Simulation summary

r²SCAN run on Ta6O (C2/m) finished: shortest distance from Ta to its first shell of neighbours = 2.055 Å, longest distance from Ta to its first shell of neighbours = 2.260 Å
r²SCAN run on TaNO (C2/m, No. 12) finished: shortest distance from Ta to its first shell of neighbours = 1.910 Å, longest distance from Ta to its first shell of neighbours = 2.338 Å
r²SCAN run on Ti₂TaNbCu₈ (C2/m, No. 12) finished: shortest distance from Ta to its first shell of neighbours = 2.542 Å, longest distance from Ta to its first shell of neighbours = 2.759 Å
r²SCAN run on B-tantalum(V) oxide (C2/c, No. 15) finished: shortest distance from Ta to its first shell of neighbours = 1.837 Å, longest distance from Ta to its first shell of neighbours = 2.154 Å
r²SCAN run on wolframite indium orthotantalate finished: shortest distance from Ta to its first shell of neighbours = 1.891 Å, longest distance from Ta to its first shell of neighbours = 2.128 Å